At the vdW-DF-C09 level, Cr3W6Ta2 in C2/m, #12 shows an electronic density of states near the Fermi level (within about 0.4 eV) of 0.611 states/eV per atom.